In₂PAs (P4̄m2, No. 115), uniaxial strain ∥ [001]: +3% by PET-OMAD-S (machine-learned potential) => E_strain 3.731 meV per atom, stress along the uniaxial loading direction (positive for tension) 1.548 GPa
Nb₆PtAl (Pm3̄, No. 200) by PET-OMat-S (machine-learned potential) => polycrystalline shear modulus in the Voigt-Reuss-Hill approximation 60.67 GPa, E_Hill 161.7 GPa, elastic stiffness c11 273.6 GPa, elastic stiffness c12 104.7 GPa, elastic stiffness c44 48.52 GPa
Mo₃Sb₂ (R3̄m, No. 166), at p = 9 GPa by DFT-r2SCAN => cell volume per atom 18.5 A^3/atom
TiSnTe4 (P3m1) by DFT-r2SCAN (remark: doubtful: it includes the strain energy of another functional's geometry) => E_form -0.45 eV per atom